Calculated properties

WAl (space group Cmmm) by WC => density of states within about 0.2 eV of the Fermi energy 0.452 states/eV per atom, average v_F 6.940 10⁵ m/s
Ca2LaTaO6 (space group Pmm2), at 2 GPa by PBEsol => mean atomic volume 16 Å3/atom
ordered Mg0.5Zn0.5O (space group P3m1, no. 156), +1.5% biaxial strain in the (0001) plane by rigid-ion Morse (force field) => E(ε) − E(0) 2.187 meV per atom, mean biaxial stress (tension positive) 1.818 GPa
ordered KTa0.5Nb0.5O3 (space group P4/mmm, no. 123) by PBE => mean atomic volume 13 Å3/atom
Li2PtF6 (space group P42/mnm), +2% biaxial strain in the (001) plane by PBEsol => strain along the (001) plane normal -1.122 %
ordered CaS0.5Se0.5 (space group R-3m, no. 166) by PBE+D3(BJ) => theoretical electronic band gap 2.2 eV
FeNiSi2O6 (space group R-3) by PBE => a 5.045 Å, lattice parameter c 14.79 Å, D_calc 4.074 g/cm^3, mean nearest-neighbour (NN) spacing 1.704 Å, minimum distance from Ni to its nearest neighbors 2.116 Å, distance from nickel to the furthest atom in its first coordination sphere 2.116 Å
ordered Sn0.5Ge0.5O (space group P4/nmm, no. 129), -1.5% biaxial strain in the (001) plane by rev-vdW-DF2 => strain along the (001) plane normal 0.953 %